Calculated properties

Compound; Case; Method; Ionization potential [eV]
GaTe; ultrathin sheet; PBE+D3(BJ); 5.3